| formula | symmetry | functional | modulus of elasticity in shear [GPa] | E-modulus [GPa] |
|---|---|---|---|---|
| orthorhombic Ge2K2O6Zn | C222_1 | r²SCAN | 23 | 60 |
| rhombohedral In3Se2 | R-3m | r2SCAN+rVV10 | 21 | 54 |
| orthorhombic KScTe3Zn | Cmcm | r2SCAN+rVV10 | 15 | 38 |
| monoclinic BiRbS4Si | P2_1/c | r²SCAN | 13 | 31 |
| orthorhombic SSc3Te2 | Immm | r²SCAN | 40 | 101 |
| monoclinic Ca7O32RhSr24 | Pm | r²SCAN | 60 | 148 |
| monoclinic Ga5Pd13 | C2/m | r²SCAN | 53 | 145 |
| tetragonal Ba8MoN8O16Ta7 | P4mm | r²SCAN | 85 | 209 |
| triclinic Co7GeO48Sr16Te8 | P-1 | r2SCAN+U | 59 | 154 |
| triclinic BiSi15Zr48 | P1 | r²SCAN | 58 | 150 |
| orthorhombic GeO4V | Cmmm | r2SCAN+U | 146 | 370 |
| orthorhombic Ca2Pt2Si | Fdd2 | r²SCAN | 39 | 101 |
| triclinic Ag24CaF48Mg7 | P-1 | r²SCAN | 17 | 46 |
| monoclinic S2Sc4Se3 | C2/m | r²SCAN | 45 | 110 |
| triclinic Al7N16ScTi8 | P-1 | r²SCAN | 201 | 485 |
| rhombohedral CaO2Sr | R-3m | r²SCAN | 68 | 167 |
| rhombohedral Ba3Mo2O9 | R-3c | r2SCAN+U | 27 | 72 |
| orthorhombic GeTe2Th3 | Fddd | r2SCAN+rVV10 | 31 | 82 |
| tetragonal As2KRh2 | I4/mmm | r²SCAN | 32 | 80 |
| tetragonal Ag2GeHgTe4 | I-4 | r²SCAN | 14 | 38 |
| tetragonal Mo2O5 | P4/n | r2SCAN+U | 32 | 72 |
| Ga15WSe40 | P1 | r2SCAN+rVV10 | 13 | 32 |
| NiIn15Sb8P8 | C2 | r2SCAN+rVV10 | 22 | 59 |
| rhombohedral AsLiTl2 | R3m | r²SCAN | 10 | 27 |